According to PBE+D3(BJ), monoclinic GaAlInP₂As (Cm) (remark: doubtful: it includes the strain energy of another functional's geometry) has an enthalpy of mixing ΔH_mix from the Cm end members GaAl₂P₂As and GaIn₂P₂As of 12.48 meV atom⁻¹.